Calculated properties

HSE06 predicts that Ba3V2O8 (space group R-3m) has a computed energy gap of 5.38 eV. In the lab, it shows an optical gap of 4.0 eV (rhombohedral, fundamental absorption boundary, optical absorption).

r²SCAN+rVV10 predicts that P-3m1 HfS2(0001) on Fm-3m Cs2PtCl6(111) has an ideal work of separation of 0.261 J/m², a shortest distance across the interface of 3.71 Å and an interface dipole of 0.140 eV.

r²SCAN+rVV10 gives Pm-3m TmMg(111) on Pnma MgB4(001) a shortest distance across the interface of 2.27 Å.

r²SCAN+rVV10 with HSE06 band edges gives a Fe(110) contact to monolayer SnO (remark: this method failed a lab check: a barrier's change between two contacts, against spectra) an n-type SBH of 1.63 eV and a p-type SBH of 2.36 eV.

r²SCAN+rVV10 predicts that R-3m RbYS2(0001) on F-43m InP(111)A, fit 3 has an ideal work of separation of 0.323 J/m², a shortest distance across the interface of 3.42 Å and an interface dipole of -1.57 eV.

r²SCAN+rVV10 gives BaZnO2(10-10) (P3121) covered by AgScSe2(0001) (P-3m1) an ideal work of separation of 1.28 J/m², a shortest distance across the interface of 2.23 Å and an interface dipole of -0.283 eV.

r²SCAN+rVV10 with HSE06 band edges gives Fm-3m LaMg3(110) on I41/a BaMoO4(112) (remark: this method failed a lab check: a barrier's change between two metals on one substrate) an n-type SBH of 0.430 eV and a p-type SBH of 5.10 eV.

r²SCAN+rVV10 gives Fm-3m DyH2(111) on Fd-3m LaPt2(111) a shortest distance across the interface of 1.73 Å and a work function of DyH2 minus that of LaPt2 of -0.857 eV.

r²SCAN+rVV10 predicts that Cu2SiSe3(010) (Cc) covered by TaSi2(10-10) (P6422) has a shortest distance across the interface of 2.28 Å and an interface dipole of -1.07 eV.

r²SCAN+rVV10 with HSE06 band edges gives BaMoO4(112) (I41/a) on LaNbO4(010) (C2/c) a valence band offset Ev(BaMoO4) − Ev(LaNbO4) of -0.517 eV and a conduction band offset Ec(BaMoO4) − Ec(LaNbO4) of -0.253 eV.

HSE06 + SOC predicts that AlxGa1−xAs (x = 0.5625)/InxAl1−xP (x = 0.4375) (substrate: GaAs(001)) has a conduction band offset Ec(In0.4375Al0.5625P) − Ec(Al0.5625Ga0.4375As) of -0.278 eV, a valence band offset Ev(Al0.5625Ga0.4375As) − Ev(In0.4375Al0.5625P) of 0.498 eV, a computed bandgap of Al0.5625Ga0.4375As of 1.96 eV and a computed bandgap of In0.4375Al0.5625P of 2.18 eV.

r²SCAN+rVV10 predicts that PbTiO3(100) (Pm-3m) covered by BaSrTi2O6(110) (I4mm) [perovskite (100)] has an ideal work of separation of 2.66 J/m², a shortest distance across the interface of 1.98 Å and an interface dipole of -2.85 eV.